DFT results

Formula & Symmetry & System & Method & Rigidity modulus [GPa] & E [GPa] & experiment \\
\hline
Be$_{3}$HgBr$_{8}$ & Cc & - & r2SCAN meta-GGA & 1 & 2 & - \\
Mo$_{2}$N (dimolybdenum nitride) & I4$_{1}$/amd & - & r2SCAN meta-GGA & 94 & 257 & Mo2N (fcc, Fm-3m): Young's modulus = 401 GPa (film, nanoindentation) \\
ZnWMoN4 & R3m & - & r2SCAN meta-GGA & 147 & 380 & - \\
MgHfS3 & R-3 & - & r2SCAN meta-GGA & 37 & 97 & - \\
CoBe & Pm-3m & no spin & r2SCAN meta-GGA & 131 & 327 & - \\
NiTe$_{2}$ (nickel ditelluride) & Pnma & - & DFT (PBEsol) & 37 & 95 & - \\
Hf$_{4}$NH$_{5}$ & R3m & - & r2SCAN meta-GGA & 50 & 138 & - \\
Cs2Ni2(SeO4)3 & P213 & - & r2SCAN+U & 33 & 84 & - \\